Computed values

LDA+U predicts that the neutral fluorine interstitial in Mn3CrS6 [R-3, No. 148] (supercell of 30 atoms) has a near-Fermi-level density of states (DOS, window half-width ≈ 0.4 eV) of 0.343 states/eV per atom, a spin polarisation of the electronic states near the Fermi level of 79.38 %, a M_tot per cell of 26.02 Bohr magnetons and a maximum site-projected spin moment of 3.965 Bohr magnetons. BEEF-vdW predicts that Mg3Ga [R-3m] has a near-Fermi-level density of states (DOS, window half-width ≈ 0.4 eV) of 0.373 states/eV per atom.